Calculated properties

HSE06@PBE gives tetragonal LiAuIn$_{2}$Se$_{4}$ in I$\bar{4}$, No. 82 a calculated band gap of 1.1 eV.
Experimentally, GaAs (F-43m) has a longitudinal speed of sound of 5150 m/s, a transverse speed of sound of 3.35 km/s (300 K) and a Debye temperature of 344 K (cubic). PBE+D3(BJ) predicts that ZB GaAs has a polycrystalline longitudinal sound velocity of 4.858 km s⁻¹, a transverse wave speed c$_{T}$ in a polycrystalline solid of 2.831 km s⁻¹ and an elastic Debye temperature θ$_{D}$ of 329.2 K.
r2SCAN gives cubic Ni$_{3}$Pd in Fm$\bar{3}$m, No. 225 (at 7.5 GPa) a V/N of 11 Å³ per atom.
RPBE gives a sheet of GaSbSe3 a density of states within about 0.2 eV of the Fermi energy of 0.304 states/eV per atom.